First-principles data

At the SevenNet-0+D3(BJ) (machine-learned potential) level, hexagonal cesium silver oxide Cs$_{3}$AgO (P6$_{3}$/mmc) shows a Hill shear modulus of 5.77 GPa, a Young's modulus (Voigt–Reuss–Hill average) of 15.46 GPa, a single-crystal elastic constant C11 of 26.47 GPa, a single-crystal elastic constant C12 of 12.56 GPa, a single-crystal elastic constant C13 of 7.31 GPa and a single-crystal elastic constant C33 of 37.50 GPa.
According to DFT (PBEsol), monoclinic K$_{2}$CdBr$_{2}$Cl$_{2}$ (C2/m) has a Hill shear modulus of 9.18 GPa, a Young's modulus (Voigt–Reuss–Hill average) of 23.79 GPa, a highest Γ-point phonon frequency of the simulation cell of 231.4 cm⁻¹, a Voigt-Reuss-Hill Poisson ratio ν$_{VRH}$ of 0.296, a polycrystalline longitudinal sound velocity of 3.075 km/s and a speed of sound (shear waves, polycrystal) of 1.655 km/s.
According to SevenNet-l3i5 (machine-learned potential), cubic barium lanthanum aluminum oxide BaLaAl$_{2}$O$_{6}$ (Fm$\bar{3}$m) has a Hill shear modulus of 78.38 GPa, a Young's modulus (Voigt–Reuss–Hill average) of 203.3 GPa, a single-crystal elastic constant C11 of 234.6 GPa, a single-crystal elastic constant C12 of 132.6 GPa, a single-crystal elastic constant C44 of 104.5 GPa and a Voigt-Reuss-Hill Poisson ratio ν$_{VRH}$ of 0.297.
According to PET-OMAD-S (machine-learned potential), rhombohedral Ga$_{3}$Al$_{2}$N$_{4}$P (R3m) has a Hill shear modulus of 77.41 GPa, a Young's modulus (Voigt–Reuss–Hill average) of 198.8 GPa, a single-crystal elastic constant C11 of 258.3 GPa, a single-crystal elastic constant C12 of 100.9 GPa, a single-crystal elastic constant C13 of 84.83 GPa and a single-crystal elastic constant C33 of 326.3 GPa.